Computed values

Q: What does r2SCAN give for cubic YSn3?
A: The density of states N(E) averaged over approximately EF ± 0.4 eV is 0.446 states/eV per atom.

Task: estimate the PBEsol result for a rhombohedral NiAg(10-10) slab [R-3m, rhombohedral] (thickness t = 3.9 Å).
Answer: electron work function 4.89 eV